Compound; System; Theory; Remark; Result
gas-phase dissociation Mo(cod)(CO)3⁺ → Mo(cod)(CO)2 + CO⁺; cod: 1,5-cyclooctadiene; ωB97M-V//ωB97X-D3(BJ); "not checked against measurements; far from the other functionals"; dissociation energy D_0 9.44 eV
isolated neutral Ca–Hf atom pair; lowest electronic state found, relative to the separate atoms; scalar-relativistic LDA; "not checked against measurements; lacks spin-orbit coupling, which matters here"; "E_int at R = 1 Å 136.6 eV; E_int at R = 1.1 Å 88.36 eV; E_int at R = 1.2 Å 57.46 eV; E_int at R = 1.3 Å 37.66 eV; E_int at R = 1.4 Å 24.64 eV; E_int at R = 1.5 Å 16.01 eV"
reaction Ru(tmm)(CO)* → Ru(tmm)* + CO* on Ru(10-11); tmm: trimethylenemethane; r2SCAN+rVV10//rev-vdW-DF2; this method puts whole depositions too far uphill; energy change of the surface reaction, each species adsorbed on its own -0.15 eV
amorphous InGaZnO4 containing an H_i defect; 168-atom sample no. 6; HSE06 (relaxed in HSE06); "a learned potential made the glass; not checked against measurements; the RPA puts such levels lower in energy"; "E_CBM − ε(+1/-1) for the lowest-energy site at each q (hydride only at q = -1) -0.92 eV; CTL (+1/-1) depth from the CBM, most stable site at each charge -0.76 eV"